DFT results

MS2 predicts that ordered Mg0.25Zn0.75S0.25Te0.75 (space group Amm2) (remark: doubtful: it includes the strain energy of another functional's geometry) has a formation energy of -0.54 eV atom⁻¹.
r2SCAN+rVV10 gives Ti4PtS10 (space group C2/m) (+2% biaxial strain in the (001) plane) a maximum distance from Ti to its first-shell neighbors of 2.453 angstrom and a strain along the (001) plane normal of -1.389 %.
BEEF-vdW gives MnBi2AlO6 (space group R3) a mean density of states in a window of roughly ±0.2 eV centred on E_F of 0.319 states/eV per atom, a spin polarization P close to the Fermi level of 100 % and a largest local magnetic moment (spin contribution) of 3.668 μ_B.
DFT-r2SCAN predicts that TaCu3 (space group P-6m2) has a formation energy of 0.21 eV atom⁻¹.
DFT (LDA) predicts that Ti3Co3GeSi2 (space group P-6) has a mean density of states in a window of roughly ±0.2 eV centred on E_F of 0.779 states/eV per atom.
PET-OMat-S (machine-learned potential) predicts that TaNb2Ni2Al7 (space group Cm) (under uniaxial strain of +3% in the [010] direction) has an E(ε) − E(0) of 10.29 meV per atom and a tension-positive uniaxial stress of 6.838 GPa.
rev-vdW-DF2 predicts that Ge2BiSc3Te8 (space group Pm) (under uniaxial strain of +1.5% in the [010] direction) has a mean atomic volume of 30.2 Å³/atom.
vdW-DF-C09 gives PdNi2CoIn2 (space group Cmmm) (remark: doubtful: it includes the strain energy of another functional's geometry) a formation energy of 0.23 eV atom⁻¹.
DFT (LDA) gives Hf3PdCoPtAl3 (space group P-6) a mean density of states in a window of roughly ±0.2 eV centred on E_F of 0.473 states/eV per atom.
HSE03 predicts that NaSe (space group Cmce) has a calculated bandgap of 1.64 eV.
DFT-r2SCAN gives ordered Mn3Si0.5Ge0.5C (space group I-42m) (under biaxial strain of +3% in the (001) plane, other dimensions fixed) a mean NN distance of 2.107 angstrom, a shortest Si–neighbor distance in the first coordination shell of 2.464 angstrom and a maximum distance from Si to its first-shell neighbors of 2.700 angstrom.
optB88-vdW gives Au7AgCoSn3 (space group Imm2) (remark: doubtful) a magnetic moment of 0.09 μ_B/atom.